formula & symmetry & system & method & remark & result \\
\hline
PbSrZr2O6 & #38 & - & HSE06@PBE & - & calculated band gap 4.99 eV \\
cristobalite-like BPO4 & - & -1.5% uniaxial strain along [110], other dimensions held & RPBE & doubtful & hole mass (harmonic mean over directions) 3.869 m_e \\
HfTaC2 & #123 & - & DFT (PBEsol) & - & lowest optical phonon at the zone centre (negative if imaginary) 162.6 cm⁻¹ \\
RuCuAl4 & #97 & +0.5% uniaxial strain along [110] & DFT (PBE) & - & calculated band gap 0.00 eV \\
Co4NiSi10 & #166 & +1% biaxial strain in the (0001) plane & DFT (PBEsol) & - & density of states within about 0.4 eV of the Fermi level 0.286 states/eV per atom; energy relative to the unstrained cell 2.733 meV/atom; mean in-plane stress, positive in tension 3.513 GPa \\
MnTi2SnO6 & #146 & +2% biaxial strain in the (0001) plane & r2SCAN meta-GGA & - & calculated band gap 1.44 eV \\
Ge2As2Te5 & #164 & - & DFT-LDA & - & volume 25.7 Å³/atom \\
Al2PAs & #160 & at 3 GPa & GW (G0W0@PBE) & - & calculated smallest direct gap 2.930 eV \\